First-principles data

Within rev-vdW-DF2, Mo(CH2CHCH2)3 adsorbed on Mo(110) is found to have a d_min(Mo_ads-Mo_surf) of 2.45 Å, a nearest surface Mo distance from adsorbate C of 2.20 Å, a nearest surface Mo distance from adsorbate H of 2.02 Å, a maximum C–H bond distance in the adsorbate of 1.15 Å, a maximum Mo–C bond distance in the adsorbate of 2.40 Å and a d_max(C-C) within the adsorbate of 1.51 Å.
MoO2(HBr)(NH)Br adsorbed on the Mo/N-terminated (001) surface of β-Mo2N was studied in rev-vdW-DF2 (remark: some starts fell apart, so it may be short-lived), where its d_min(Mo_ads-Mo_surf) equals 2.67 Å, its nearest surface Mo distance from adsorbate Br equals 2.59 Å, its nearest surface Mo distance from adsorbate N equals 2.01 Å, its nearest surface Mo distance from adsorbate O equals 1.94 Å, its maximum Mo–Br bond distance in the adsorbate equals 3.01 Å and its Br–H bond length in the adsorbate equals 1.47 Å.